Simulation summary

Calculations on CdI (10-17) (space group R-3m) with r2SCAN+rVV10 yield a γ_surf of 0.21 J/m2.
Calculations on Si2TeS (space group Cc) (temperature: 900, bands: hse06, carriers: holes, doping: 19) with strained cells' levels (r2SCAN, without spin-orbit coupling) yield a hole deformation potential of 2.0 eV.